DFT results

We ran DFT-r2SCAN on zircon-type GdAsO4 (applied [110]–[001] shear of +3.38%) and found that its net moment is 1.17 μB per atom.

When BeZnTeS (Cm, no. 8) is calculated with PET-OMAD-S (machine-learned potential), the energy of formation is -0.60 eV per atom.

When GaAl2BSb4 (R3m) is calculated with SCAN+rVV10, the density of states within about 0.2 eV of the Fermi level is 0.032 states/eV per atom.

We ran DFT-r2SCAN on HfTa3Ga4Sb4 (I4mm, no. 107) and found that its lowest optical phonon at the zone centre (negative if imaginary) is 78.12 cm⁻¹.